r2SCAN+rVV10 shifted to the HSE06 gap run on Ba3SmInS6 (space group R-3c, no. 167) finished: n_⊥c (λ = 589 nm) = 2.42, index of refraction for c-polarized light (589 nm) = 2.53